DFT results

GaAlB2O6 (space group R-3, No. 148) / r²SCAN / static dielectric constant κ 9.0
Bi4Si3O12 (space group I-43d, No. 220) / a fit to the RPA's screening (on r²SCAN's bands) / range-separation parameter μ 1.31 Å⁻¹
zinc iodide ZnI2 (space group Fdd2, No. 43) / HSE / computed minimum direct band gap 4.28 eV / computed band gap with SOC 3.94 eV [experiment: ZnI2 (I41/acd): band gap 4.75 eV]
Cs3Mo2O8 (space group C2/m) / r²SCAN+U (remark: the magnetic order is undecided) / largest atom-resolved magnetic moment 0.43 μB / saturation magnetization 0.04 T / energetic preference for ferromagnetism over the lowest-lying alternative ordering 0.0 meV per magnetic atom
cobalt copper beryllium silicide Co2CuBeSi4 (space group R-3m, No. 166) / r²SCAN / shear modulus G 78 GPa / Young's modulus (Y) 201 GPa
Ca2Li3PN4 (1 0 1) (space group P21/m, No. 11) / r²SCAN / surface energy per unit area 1.01 J m-2
Li3CuS2 (space group Ibam), Ni on Cu's site / the study of a defect (r²SCAN, along one configuration coordinate) / defect Huang-Rhys factor S 11.9 / acceptor emission bandwidth at RT 0.38 eV
copper chromium molybdenum oxide CuCrMo2O8 (space group P-1, No. 2) / r²SCAN+U / ΔE_f -1.82 eV/atom
ordered GaAl2O5 (1 0 0) (space group Pnnm, No. 58) / r²SCAN+rVV10 / electron affinity (semilocal DFT) 4.22 eV / semilocal ionization energy 8.48 eV
scandium titanium cobalt silicide ScTiCo2Si2 (space group Pmn21, No. 31) / r²SCAN / shear modulus G 90 GPa / Young's modulus (Y) 226 GPa
U2KS2F4 (1 0 1) (space group I4/mmm, No. 139) / r²SCAN / E_vac − E_F 3.58 eV
SrB2O3F2 (space group P31m) / r²SCAN / magnetization M 0.00 μB per atom
cesium scandium zirconium nitride CsSc3Zr4N8 (space group P3m1, No. 156) / r²SCAN+rVV10 / magnetization M 0.00 μB per atom
Li-Sc-Zn compound LiSc3Zn4 (space group I41/amd, No. 141), spin polarization neglected / r²SCAN / ΔE_f -0.32 eV/atom
Rb2Cu2HfTe4 (space group P42/mcm) / DD-r²SCANH with spin-orbit coupling / computed E_g 2.47 eV
V-Ni compound VNi3 (space group Cmcm, No. 63) / r²SCAN / magnetization M 0.00 μB per atom